Simulation summary

When the In_Ge–S_Ge pair in germanium-I (at the measured lattice, charge 0, spin 1/2, about C3v symmetry, nucleus: S with 3 Ge at 2.47 to 2.48 Å and 1 In at 2.65 Å, part of the defect, 2.47 Å from the atom with the most spin) is calculated with PBEsol on HSE06 geometries (remark: the cell is far too small for this state; sensitive to the k-mesh; the isotropic part lacks core polarization), the ³³S Fermi contact hyperfine coupling is 166 MHz and the ³³S axial hyperfine coupling constant b (where A∥ = a + 2b) is 1.84 MHz.